[HSE06 hybrid DFT] NbVMo2B4 [Amm2], (010) surface, 4.7 Å film: N(E) within ~0.2 eV of E_F = 0.499 states/eV per atom
[HSE12] hexagonal C2GaNb4P [P-6m2], neutral C vacancy, 32-atom cell: N(E) within ~0.4 eV of E_F = 0.275 states/eV per atom
[PET-MAD-S 1.6 (machine-learned potential)] (100) tetragonal H4KMgRb surface [I4mm], 6.1 Å film: surface energy = 0.43 J m-2
[HSE06 hybrid DFT] η-CCr3Nb3, substitutional vanadium on the Cr site (6-fold site), 1 in 12: ΔE_sub = -1.31 eV